Computed values

compound  symmetry  method  result
Fr2Be3S4  Ibam  r2SCAN  non-SOC r2SCAN band gap 3.40 eV
Tl3YSc2Te6  C2/m  r2SCAN+rVV10  hole effective mass at 2 degrees from the direction perpendicular to the ab plane 0.13 m_0; hole mass transverse to that direction 0.28 m_0